DFT results

crystal; symmetry; case; functional; typical spacing from one platinum atom to the closest other platinum atom [Å]; typical nearest-neighbor distance from Pt to Mo [Å]; typical spacing from one molybdenum atom to the closest other molybdenum atom [Å]
Mo; Im-3m; randomly placed Pt atoms on Mo sites, 12.0 per 100 lattice sites; DFT (PBEsol); 3.08; 2.69; 2.64